At the DFT-LDA level, an isolated sheet of rhombohedral indium(II) selenide (InSe) in R3m (1 monolayer) (remark: doubtful: it includes the strain energy of another functional's geometry) shows a formation energy per atom of -0.43 eV/atom.